Computed values

Q: What does PBE give for Mg2Pt2Sn (space group P3m1, #156)?
A: The formation energy is -0.72 eV per atom.

Q: What does r²SCAN give for GdRh2P2 (space group P4/nmm)?
A: The formation energy is -1.18 eV per atom.

Task: estimate the r2SCAN+rVV10 result for CaIn2As2 (space group R-3m, #166).
Answer: formation energy -0.77 eV per atom

Q: What does r²SCAN give for ZrNbO4F (space group P2221, #17)?
A: The formation energy is -3.34 eV per atom.

Q: What does r²SCAN give for Dy3ScS6 (space group R-3)?
A: The formation energy is -2.33 eV per atom.

Q: What does r2SCAN+U give for CrNbVO6 (space group Pc, #7)?
A: The formation energy is -2.65 eV per atom.

Q: What does r²SCAN give for ThMn2Ga2 (space group I4/mmm, #139)?
A: The formation energy is -0.47 eV per atom.

Task: estimate the PBE result for U3IrPt2Sn3 (space group P-62m, #189).
Answer: formation energy -0.47 eV per atom